Computed values

tetragonal-phase (P4mm) PbZr0.5Ti0.5O3(001) with NbO2-terminated SrNbO3(001) top and bottom contacts shorted together, 17 cation planes thick, ending in PbO, ordered alloy, cubic perovskite SrNbO3 strained to fit the film, abrupt single-domain model by LDA on r2SCAN+rVV10 geometries (remark: the same calculation in HSE06 missed its lab check; sensitive to spin; carriers spilled into the film in r2SCAN+rVV10, so barriers and fields reflect a pinned band edge, not the interface) -> electron barrier (interface that the polarization points away from) 0.09 eV, electron barrier (interface that the polarization points toward) -0.38 eV, hole barrier (interface that the polarization points away from) 2.26 eV, hole barrier (interface that the polarization points toward) 2.73 eV
hydroxylated α-cristobalite SiO2(101) (4.9 OH/nm², single silanols), etch step (*O)3SiF + HF(g) + MeOH(g) → (*O)2SiF2 + *OH + CH3OH(g) (HF breaking the Si-O back bond, with MeOH as the proton's relay), simulation cell of 1.63 nm² by r2SCAN+rVV10 (remark: not checked against measurements) -> co-adsorption energy of both molecules before reaction (negative if bound) -1.50 eV, reaction energy (from the separated reactants to the separated products) 0.11 eV, reaction energy (from the separated reactants to the separated products, at the best site found) -0.46 eV, reaction energy (from the separated reactants to the adsorbed products, before desorption) -0.54 eV
wurtzite AlN co-doped with Zn (8.33% of cation sites) and Ti (8.33% of cation sites), (0001) film, 0% biaxial strain, one Al40Zn4Ti4N48 SQS by r2SCAN+rVV10 (remark: this method missed its lab check) -> electromechanical coupling kt² 8.2 %
amorphous InGaZnO4 of low density (5.24 g/cm³), In atom (bonded to 4 O at 1.99 to 2.14 Å), defect-free, quenched sample 3 by r2SCAN (remark: such values missed their lab check, which had only other elements; a learned potential made the glass) -> quadrupole coupling C_Q of ¹¹⁵In -297 MHz, field-gradient asymmetry η 0.89
bare AlN(10-10), band of the rock of CH3 bonded to Si (the 3rd highest in wavenumber of 3 such; one mode per cell) at the reacting site after the step SiMe3(NMe2) → SiMe3* + NMe2*, in-plane cell area of 0.9 nm² by PBEsol (remark: not checked against measurements; the product may have lower forms; rough, from few k-points) -> infrared intensity (per cell, summed over both in-plane directions) 73 km/mol
gas-phase dissociative electron attachment e⁻ + InMeCl2 → InCl2 + CH3⁻ by CCSD(T)//ωB97X-D3(BJ) (remark: not checked against measurements) -> thermochemical threshold energy at 0 K 2.64 eV
hexafluoroacetylacetone (enol) adsorbed on Si(111), with one H on each top Si atom, coverage 0.87 per nm², reacted: C5H3O2F6 (with H from the surface, on Si) by r2SCAN+rVV10 (remark: not checked against measurements; other products may be lower) -> reactive adsorption energy from the gas (negative if exothermic) -1.61 eV
pair of neutral K atoms in vacuum, energies in the center-of-mass system, classical scattering by the repulsive branch of the lowest state identified by scalar-relativistic ωB97M-V (remark: not checked against measurements) -> momentum-transfer cross section (at 100 eV) 3.86 Å², momentum-transfer cross section (at 300 eV) 2.08 Å², momentum-transfer cross section (at 1000 eV) 0.940 Å², momentum-transfer cross section (at 3000 eV) 0.407 Å²
amorphous indium gallium zinc oxide with an atomic ratio of In:Ga:Zn = 3:1:1, O atom (bonded to 3 In and 1 Zn; 1.73 Å from the defect) at interstitial H (charge -1; as a hydroxyl; nearest metals In at 2.5 Å, In at 2.6 Å, In at 2.7 Å, Zn at 2.8 Å and In at 2.8 Å) by HSE06 on r2SCAN geometries (remark: such values missed their lab check; a learned potential made the glass; metals trap two of the electrons, and in HSE06 such forms are almost never as stable as charge +1; includes a lasting rearrangement of the glass) -> quadrupole coupling C_Q of ¹⁷O -3.62 MHz
the aqueous cleavage of the Ga-N bond of [Ga(OH)3-NH2]⁻ (a cluster model of GaN in an alkali) by H2O2 (keeping its O-O bond), 3 further explicit waters, etchant at 1 mol/L, a path on which the metal first binds the new group by ωB97M-V/SMD//B3LYP-D4 (remark: this method missed its lab check; the metal has fewer neighbors than in many solids, so may react far more easily than its film; the metal may hold too few waters; ωB97M-V's barriers on metals are below measured ones) -> gas-phase electronic part of the Gibbs energy barrier at 25 °C 80.9 kJ/mol, continuum solvation part of the Gibbs energy barrier at 25 °C -50.5 kJ/mol, zero-point part of the Gibbs energy barrier at 25 °C -1.4 kJ/mol, thermal enthalpy part of the Gibbs energy barrier at 25 °C -2.0 kJ/mol, entropic (-TΔS) part of the Gibbs energy barrier at 25 °C 3.9 kJ/mol
amorphous TiO2 with 4.1 OH/nm², reaction O-[C6H11]* + MoCl5 → O-MoCl4* + [C6H11]Cl at a full inhibitor layer of 3-hexyne (bound by hexyne + H* → C6H11*; 2.7 per nm²), less one molecule per cell,, 1.46 nm² supercell, gas pressure 10 Pa by transition-state theory on rev-vdW-DF2//r2SCAN+rVV10 (remark: not checked against measurements; an unconfirmed saddle; one patch of a glass that a learned potential made; with estimated vibrations) -> log10 of the rate constant of the reaction from the adsorbed state in s⁻¹ (400 °C) 0.8
hydroxyl-covered monoclinic HfO2(-111) with OH densities of 2.3 nm⁻² (terminal) and 2.3 nm⁻² (bridging), surface O atom (bonded to Hf, and to Si of the adsorbate; accepting an H bond from O; level with the adsorbate-free surface's top heavy atom) beside the adsorbed product of the step O-H* + Si(OEt)4 → O-Si(OEt)3* + EtOH, surface coverage 0.76 nm⁻² by r2SCAN+rVV10 (remark: the product may have lower forms) -> bond length O-Hf 2.04 Å, bond length O-Si (to the adsorbate) 1.64 Å, hydrogen-bond length from H to its acceptor (accepted from O) 1.95 Å
otherwise clean Al0.25Ga0.75N(10-10), reaction Mg(C5H5)2(g) + NH2* → NH(MgC5H5)* + C5H6(g) (exchange with a surface group; the two bonds swap partners) at a surface Ga atom, a neighbouring N bears H, 1.29 nm² cell by ωB97M-V//r2SCAN+rVV10 (remark: not checked against measurements; one random arrangement of the alloy) -> reaction energy (from the separated reactants to the separated products) -1.86 eV, reaction energy (from the separated reactants to the adsorbed products, before desorption) -2.57 eV, desorption energy of the gaseous product 0.71 eV
diamond (C), Mo on a lattice site, overall spin moment 1 μB when the defect charge is +1, 2 μB when it is 0 by DD-r2SCAN (remark: such values missed their lab check) -> vertical emission energy if radiative (electron capture at charge +1) 4.67 eV, vertical photoionization energy (electron release from charge 0) 4.86 eV, vertical emission energy if radiative (hole capture at charge 0) 0.72 eV, vertical photoionization energy (hole release from charge +1) 0.92 eV
K single atom on suspended monolayer h-BN with a single V_N defect by RPBE on r2SCAN+rVV10 geometries (remark: the same calculation in r2SCAN+rVV10 missed its lab check) -> binding energy (at its deepest site, against the free atom, positive if bound) 1.02 eV, energy relative to the free atom (at the transition state for passing through) 6.66 eV, energy relative to an adatom on the pristine sheet (at its deepest site) -1.09 eV, energy relative to an adatom on the pristine sheet (at the transition state for passing through) 6.58 eV
pristine (0001) facet of α-phase Al2O3, C atom (bonded to H, 2 C and Ru; one of 10 alike) of intact adsorbed RuCp2, surface coverage 0.73 nm⁻² by HSE06 ΔSCF on r2SCAN+rVV10 geometries (remark: not checked against measurements) -> core-level C 1s binding-energy shift (relative to C bonded to H, 2 C and Ru in gaseous RuCp2) 0.23 eV
Mn–Pd pair (neutral atoms, isolated), lowest-lying state found, rV(r)/(Z_1Z_2) in atomic units by scalar-relativistic r2SCAN (remark: not checked against measurements) -> screening function (2 Å apart) -0.000230
HCl/Ge(100)-p(2×2), clean surface with buckled dimers, non-dissociative adsorption, θ = 0.78 nm⁻² by r2SCAN+rVV10 (remark: at best metastable, as a reacted form is lower in r2SCAN+rVV10) -> net Bader charge on the adsorbate -0.06 e, vacuum level shift on adsorption -0.03 eV
orthorhombic Cu2GeSe3, at the r2SCAN equilibrium geometry, lattice constants ordered a < c < b by r2SCAN + Boltzmann transport with a constant mean free path (remark: this method missed its lab check; it has a gap, or nearly one, in some functional, so may be no metal; a component's sign depends on the scattering that is assumed; so anisotropic that a polycrystal's value can lie far from the mean) -> ordinary weak-field Hall coefficient at 295 K (negative if electron-like) (field along a) -93.8 ×10⁻¹⁰ m³/C, ordinary weak-field Hall coefficient at 295 K (negative if electron-like) (field along b) 56.0 ×10⁻¹⁰ m³/C, ordinary weak-field Hall coefficient at 295 K (negative if electron-like) (field along c) -88.7 ×10⁻¹⁰ m³/C, ordinary weak-field Hall coefficient at 295 K (negative if electron-like) (averaged over directions) -42.2 ×10⁻¹⁰ m³/C
clean copper (111) surface, inhibitor layer of 3-hexyne (bound by hexyne → C6H9* + ½ H2), A = 1.48 nm² per cell by r2SCAN+rVV10 (remark: this method missed its lab check on layers' densities and losses) -> saturation coverage (until sites run out or further molecules gain over 0.7 eV less than the first) 2.7 molecules per nm²
single Ru adatom on W(110) with 0.25 ML Ta substituted into the top layer by PBEsol (remark: not checked against measurements; the added element's arrangement is assumed) -> hopping diffusion barrier in the easiest direction 1.189 eV
M-phase (P21/c) ZrO2 (-101) film with 8 layers of metal ions and vacuum on both sides, uncovered surfaces, 1×2 periodic cell by r2SCAN+rVV10 (remark: not checked against measurements) -> surface stress along the cell's 5.23 Å edge (positive if tensile) -3.53 N/m, surface stress perpendicular to the cell's 5.23 Å edge (positive if tensile) 1.67 N/m, magnitude of the shear surface stress along the cell's 5.23 Å edge 0.00 N/m
amorphous In-Ga-Zn oxide (In:Ga:Zn = 10:1:1), In atom (with a share of the trapped electrons; neighbours O at 2.09, 2.15, 2.34 and 2.37 Å; nearest metal Zn at 3.14 Å; 1.75 Å from the defect) at an O vacancy (charge 0; the missing O was bonded to 2 In and 1 Zn; nearest metals In at 1.7 Å, In at 1.9 Å, Zn at 2.1 Å, In at 3.4 Å and In at 3.5 Å) by r2SCAN ΔSCF (remark: not checked against measurements; a learned potential made the glass; it may ionize in a larger cell) -> core-level In 3d binding-energy shift (relative to its element's mean in the defect-free film) -0.82 eV
Ca–Hg pair (neutral atoms, isolated), energies in the center-of-mass system, classical scattering by the repulsive branch of the lowest state identified by scalar-relativistic LDA (remark: not checked against measurements) -> momentum-transfer cross section (at 100 eV) 4.60 Å², momentum-transfer cross section (at 300 eV) 2.83 Å², momentum-transfer cross section (at 1000 eV) 1.56 Å², momentum-transfer cross section (at 3000 eV) 0.820 Å²
As–Pb pair (neutral atoms, isolated), lowest-energy state found, zero impact parameter, as a function of c.m. collision energy by scalar-relativistic r2SCAN (remark: not checked against measurements) -> distance of closest approach (at 300 eV) 0.944 Å, distance of closest approach (at 1000 eV) 0.700 Å, distance of closest approach (at 3000 eV) 0.512 Å
clean ruthenium (0001) surface, inhibitor layer of CF3C2H4SH (bound by CF3C2H4SH → C3H4SF3* + ½ H2), A = 1.57 nm² per cell by RPBE//r2SCAN+rVV10 (remark: r2SCAN+rVV10 missed its lab check on layers' densities and losses) -> reaction energy per added molecule (from 3.8 to 4.4 per nm²) -0.44 eV, reaction energy per added molecule (from 4.4 to 5.1 per nm²) 0.52 eV, reaction energy per added molecule (from 5.1 to 5.7 per nm²) 0.69 eV, reaction energy per added molecule (from 5.7 to 6.3 per nm²) 5.38 eV
N_O in amorphous In-Ga-Zn-O (In:Ga:Zn = 1:1:4), at an O site with original bond lengths of 1.85 and 1.85 Å (Ga–O) and 1.92 Å (Zn–O) by HISS (remark: a learned potential made the glass; not checked against measurements, and a related check on crystals missed; one site in one model) -> reaction energy of filling the O vacancy (negative if favourable) (from ½N2, charge 0 when empty and -1 when filled, Fermi level at the conduction band minimum) -1.19 eV, reaction energy of filling the O vacancy (negative if favourable) (from ½N2, charge +2 when empty and -1 when filled, Fermi level at the conduction band minimum) -2.06 eV
amorphous indium gallium zinc oxide with an atomic ratio of In:Ga:Zn = 3:2:1, In atom (neighbours O at 2.09, 2.09, 2.12, 2.20 and 2.47 Å; nearest metal Ga at 3.07 Å; 2.7 Å from the defect) at an O vacancy (charge +1; the missing O was bonded to 3 In and 1 Ga; nearest metals In at 1.6 Å, Ga at 2.0 Å, In at 2.5 Å, In at 2.7 Å and Zn at 3.3 Å) by LAK on r2SCAN geometries (remark: not checked against measurements; a learned potential made the glass; it may ionize in a larger cell; the isotropic part lacks core polarization; this form is never the stable one in HSE06) -> isotropic ¹¹⁵In hyperfine coupling 198 MHz, principal ¹¹⁵In hyperfine value (smallest in size) 197 MHz, principal ¹¹⁵In hyperfine value (middle in size) 197 MHz, principal ¹¹⁵In hyperfine value (largest in size) 200 MHz
aqueous cleavage of the As-O bond of As(OH)2-OAs(OH)2 (a cluster model of the native oxide of a III-V compound of As) by water, model with 3 extra explicit waters, reacting associatively in pure water by PBE0-D3(BJ)/SMD//B3LYP-D4 (remark: this method missed its lab check; no saddle was found, so a constrained structure stands in for it; in ωB97M-V/SMD it lies below a neighboring minimum, so is no barrier from that side) -> Gibbs energy of the second transition state relative to the separated reactants (As-O breaks, 25 °C) 78.4 kJ/mol
freestanding monolayer h-BN with Re substituted at the B site by dielectric-dependent range-separated hybrid r2SCAN (remark: the conduction band edge is a weakly bound state; such values missed their lab check) -> transition level below conduction band (+1/0) 4.69 eV, transition level below conduction band (0/-1) 1.32 eV
hydroxylated wz-ZnO(0001) with 5.6 bridging OH per nm², reaction O-H* + Sn(NMe2)4 → O-Sn(NMe2)3* + HNMe2 (first ligand exchange), A = 1.08 nm² per surface cell by r2SCAN+rVV10 (remark: the polar slab has an unscreened field) -> Bader charge of the reacting H atom at the transition state 0.55 e, Bader charge of the reacting Sn atom at the transition state 2.35 e, Bader charge of the reacting N atom at the transition state -1.20 e
the gas-phase dissociative ionization e⁻ + ClOF → ClF + O⁺ + 2 e⁻ by CCSD(T)//ωB97X-D3(BJ) (remark: not checked against measurements) -> thermochemical threshold energy at 0 K 15.12 eV